{"formula": "ruthenium metal", "sg": "P63/mmc", "case": "non-close-packed step running along [1-100] on the (0001) surface, unreconstructed monolayer-high steps modeled by a (1 1 -2 14) vicinal slab with 9.4 Å terraces, mean value for the two steps that alternate, site-averaged over Ru having 11 neighbors within a radius of 3.15 Å", "xc": "PBEsol", "displacement u_⊥ from the bulk lattice site (normal to the vicinal plane, positive outwards) [Å]": 0.03, "mean bond strain with respect to the bulk crystal [%]": -0.4, "ε_d − E_F (occupied states only) [eV]": -3.18}
{"formula": "metallic rhodium", "sg": "Fm-3m", "case": "A-type step on the (111) surface, vicinal (223), 10.8 Å terraces, step height 1 ML, no reconstruction, avg. over Rh sites with CN = 9 for r_cut = 3.20 Å", "xc": "PBEsol", "displacement u_⊥ from the bulk lattice site (normal to the vicinal plane, positive outwards) [Å]": -0.06, "mean bond strain with respect to the bulk crystal [%]": -0.7, "ε_d − E_F (occupied states only) [eV]": -2.59}